Simulation summary

Q: What does TASK on r2SCAN geometries give for P63mc 4H-SiC with 0.781% substitution of Si by Ga (3.8×10²⁰ cm⁻³) (dopants: neutral and periodic, site: hexagonal, neighbors: 4 C, lattice: undoped r2SCAN, site symmetry: 3m, SOC: off) (remark: not checked against measurements; another form is close in energy, and other methods may prefer it; one dopant per cell can't show mixed charge states)?
A: The free-hole count per dopant is 1.

Q: What does DD-PBE0 on HSE06 geometries give for F on C's site next to N on C's site in 4H-SiC (space group P63mc) (4H polytype, charge -1, spin 1/2, on the hexagonal site of C and the quasi-cubic site of C, about C1 symmetry, nucleus: C with 4 Si at 1.85 to 1.92 Å, 3.68 Å from the atom with the most spin)?
A: The A$_{iso}$(¹³C) is 19.5 MHz, the anisotropic ¹³C HFC A$_{aniso}$ (A∥ = A$_{iso}$ + 2A_aniso) is 2.09 MHz and the integrated spin magnetization in the atom's Voronoi volume is 0.023 electrons.

Task: estimate the optB88-vdW//rev-vdW-DF2 result for Ta(HBr)NBr$_4$* → TaNBr$_4$* + HBr* on TaN(10$\bar{1}$1) (ε phase, N-term.) (remark: the same calculation in rev-vdW-DF2 missed its lab check; the barrier may be too low, as DFT didn't follow the whole path).
Answer: energy barrier for the surface reaction from the adsorbed initial state 0.03 eV

Task: estimate the DFT-HSE06 result for an As atom (bonded to 2 Al at 2.45 Å and 2 Ga at 2.46 Å; 0.7 Å into the GaAs from the interface) in a stack of coherently strained AlAs on GaAs(001) (remark: one small model of the interface).
Answer: ground-state intrinsic atomic orbital charge q$_{IAO}$ of As -0.21 e

Q: What does RPBE//rev-vdW-DF2 give for the reaction Rh(CH$_2$CHCH$_2$)$_2$(CH$_2$CHCH)* → Rh(CH$_2$CHCH$_2$)$_2$* + CH$_2$CHCH* on Si-terminated MnP-type RhSi(011) (axes b < a < c) (remark: this method puts whole depositions too far uphill)?
A: The reaction energy with each species adsorbed separately is -1.00 eV.

Task: estimate the r2SCAN+rVV10 result for HfF$_4$ on beta-Si$_3$N$_4$ (0001) having 6.0 NH$_2$/nm² plus 6.0 NH/nm² (coverage 0.67 × 10¹⁴ cm⁻², molecular state).
Answer: d$_{min}$(Hf_ads-N_surf) 2.25 Å, minimum H-bond length, surface N-H···F (H···acceptor distance) 2.13 Å and largest change in hafnium-fluorine bond length on adsorption 0.079 Å

Task: estimate the r2SCAN+rVV10 result for the band of the N-H stretch of hydrogen-bonded NH3 bonded to Al (the lower in wavenumber of 2 such; 3 modes per cell) on NH$_2$/NH$_3$-terminated AlN(0001) (3:1 ratio, all surface Al atoms capped) (simulation cell of 1.0 nm²) (remark: the slab has an unscreened polarization field; rough for a hydrogen-bonded group).
Answer: ν$_{anh}$ (Morse estimate) 2693 cm⁻¹

Q: What does DFT-r2SCAN give for vacancy-mediated tungsten diffusion in pentatitanium trisilicide (Ti$_5$Si$_3$) (space group P6$_3$/mcm) (occupying the Ti lattice site, associated with a missing Ti atom)?
A: The W magnetic moment at the saddle point is 0.0 μ_B, the defect relaxation volume in the saddle-point configuration is 1.3 Å3, the minimum W-Ti distance at the transition state is 2.56 Å and the minimum W-Si distance at the transition state is 2.58 Å.

Task: estimate the CCSD(T)//ωB97X-D3(BJ) result for e + MoHCl → H + MoCl+ + 2e (dissociative ionization, gas phase) (remark: not checked against measurements).
Answer: thermodynamic energy threshold E$_{thr}$ at 0 K 10.59 eV

Task: estimate the RPBE ΔSCF on r2SCAN+rVV10 geometries result for a surface Rh atom (bonded to 9 Rh, and to C of the adsorbate; 0.1 Å above the adsorbate-free surface's top heavy atom; one of 5 alike) beside the adsorbed product of the step Ru(dmbd)(CO)3 → Ru(dmbd)(CO)2* + CO* (dmbd = 2,3-dimethylbutadiene) on pristine Rh(111) (surface concentration Γ = 1.01 nm⁻²) (remark: its lab check passed, but had no case like this; the product may have lower forms).
Answer: Rh 3d5/2 binding energy (referenced to the Fermi level, calibrated to one measured line) 306.91 eV and ΔBE(Rh 3d5/2) vs. the substrate peak -0.31 eV

Task: estimate the HSE06 on r2SCAN geometries result for a Zn atom (bonded to 4 O at 1.88 to 2.12 Å) in amorphous InZnO_x (In/Zn = 1/5) (quenched structure 1, no defects) (remark: such values missed their lab check; a learned potential made the glass).
Answer: C_Q(⁶⁷Zn) 30.7 MHz

Task: estimate the DFT-HSE06 result for interstitial H near the interface of SiO2 on 4H-SiC(1-100) (0.9 Å into the amorphous SiO2 from interface 1, bonded to 1 O at charge +1, bonded to 1 O at charge -1) (remark: one site in one model; the H stays a proton, with its electrons on the stack's own atoms; this method missed its lab check).
Answer: effective U for charge state 0 -0.05 eV

Q: What does CCSD(T)//ωB97X-D3(BJ) give for the gas-phase dissociation SiH3(OAc) → SiH3 + OAc (remark: not checked against measurements)?
A: The bond strength (BDE, 0 K) is 4.91 eV.

Q: What does DFT-r2SCAN give for an O atom (bonded to 2 Ga and 1 Zn; 3.01 Å from the defect) at an O vacancy (charge 0; the missing O was bonded to 2 Ga and 1 Zn; nearest metals Ga at 1.6 Å, Ga at 1.6 Å, Zn at 2.0 Å, Zn at 3.8 Å and In at 3.8 Å) in amorphous InGaZnO$_4$ (a-InGaZnO$_4$) (remark: not checked against measurements; a learned potential made the glass; with the core hole its sign may differ)?
A: The initial-state O 1s core-level binding energy shift relative to the O average in the defect-free film is -0.13 eV and the O 1s BE shift (initial state only, same atom, defective minus pristine) is -0.17 eV.

Task: estimate the vdW-DF2 result for GeH4 adsorbed on TiN(111), with a full layer of NH in the places of the next N (coverage 1.08 per nm², intact) (remark: not checked against measurements; an idealized termination).
Answer: adsorption energy (negative if bound) -0.22 eV

Task: estimate the r2SCAN+SOC + Boltzmann transport with a constant mean free path result for TiReSi (space group P-62m) (r2SCAN structure) (remark: the same calculation in r2SCAN missed its lab check; so anisotropic that a polycrystal's value can lie far from the mean).
Answer: ordinary low-field Hall coefficient R$_H$ for B ∥ a at 295 K (negative for electrons) 14.2 ×10⁻¹⁰ m³/C, ordinary Hall coefficient R$_0$ in the low-field limit (T = 295 K, H ∥ c, negative for electrons) 21.0 ×10⁻¹⁰ m³/C and low-field ordinary Hall constant at 295 K, averaged over field directions (positive if hole-like) 16.5 ×10⁻¹⁰ m³/C